First-principles data

monoclinic Ba6Se3TeS2 [C2/m, no. 12], -3% biaxial strain in the (001) plane, other dimensions held / r²SCAN / static dielectric constant κ 12.2
monoclinic SrAl2O4 [C2, no. 5], -1.5% biaxial strain in the (010) plane / PBEsol / static dielectric constant κ 13.0